At the DFT-r2SCAN level, K$_2$TaO$_3$(OH) (Cm) shows a crystallographic density D$_x$ of 5.06 g/cm3, an energy relative to competing phases of 9 meV/atom and a cohesive energy per atom of 5.26 eV/atom.

According to DFT-r2SCAN, Cs$_2$LuF$_5$ (I-4m2) has a crystallographic density D$_x$ of 4.82 g/cm3, an energy relative to competing phases of 78 meV/atom and a cohesive energy per atom of 4.89 eV/atom.

According to DFT-r2SCAN, CaCuSb (P-62m) has a crystallographic density D$_x$ of 5.64 g/cm3, an energy relative to competing phases of 101 meV/atom, a cohesive energy per atom of 3.53 eV/atom and a D(E$_F$) of 0.01 per eV per atom.

According to DFT-r2SCAN, WNiSi (P3m1) has a crystallographic density D$_x$ of 12.15 g/cm3, a cohesive energy per atom of 5.81 eV/atom and a D(E$_F$) of 0.612 per eV per atom.

According to DFT-r2SCAN, Ni2CuBe2Si (P-3m1) has a crystallographic density D$_x$ of 6.43 g/cm3, an energy relative to competing phases of 23 meV/atom, a cohesive energy per atom of 4.61 eV/atom and a D(E$_F$) of 0.34 per eV per atom.

According to DFT-r2SCAN, CsRbYF$_5$ (C222$_1$) has a crystallographic density D$_x$ of 4.20 g/cm3, an energy relative to competing phases of 17 meV/atom and a cohesive energy per atom of 4.97 eV/atom.

According to DFT-r2SCAN, Bi(CO$_3$)F (P-6m2) has a crystallographic density D$_x$ of 4.81 g/cm3, an energy relative to competing phases of 35 meV/atom and a cohesive energy per atom of 4.87 eV/atom.

At the r2SCAN+rVV10 level, B$_2$SO$_6$ (C2) shows a crystallographic density D$_x$ of 3.07 g/cm3, an energy relative to competing phases of 64 meV/atom and a cohesive energy per atom of 5.58 eV/atom.

According to DFT-r2SCAN, CuSiAsS (R3m) has a crystallographic density D$_x$ of 4.34 g/cm3 and a cohesive energy per atom of 3.95 eV/atom.

At the DFT-r2SCAN level, TmCd$_3$ (Cmcm) shows a crystallographic density D$_x$ of 9.28 g/cm3, an energy relative to competing phases of -28 meV/atom and a D(E$_F$) of 0.39 per eV per atom.

At the r2SCAN+rVV10 level, RuSeS (P2$_1$3) shows a crystallographic density D$_x$ of 7.27 g/cm3, an energy relative to competing phases of 18 meV/atom and a cohesive energy per atom of 4.78 eV/atom.

At the DFT-r2SCAN level, SrSiP$_2$ (I-42d) shows a crystallographic density D$_x$ of 3.21 g/cm3.

According to r2SCAN+U+rVV10, V$_2$OBr$_4$ (C2/m) has a crystallographic density D$_x$ of 4.42 g/cm3 and an energy relative to competing phases of 3 meV/atom.

At the DFT-r2SCAN level, Sr2BeO3 (C2/m) shows a crystallographic density D$_x$ of 4.87 g/cm3 and a cohesive energy per atom of 5.60 eV/atom.

At the DFT-r2SCAN level, CoNiBeSi (R-3m) shows a crystallographic density D$_x$ of 6.63 g/cm3, an energy relative to competing phases of 13 meV/atom, a cohesive energy per atom of 4.96 eV/atom and a D(E$_F$) of 0.36 per eV per atom.

According to DFT-r2SCAN, CuZnGa2 (P4/mmm) has a crystallographic density D$_x$ of 7.62 g/cm3, an energy relative to competing phases of 134 meV/atom, a cohesive energy per atom of 2.71 eV/atom and a D(E$_F$) of 0.32 per eV per atom.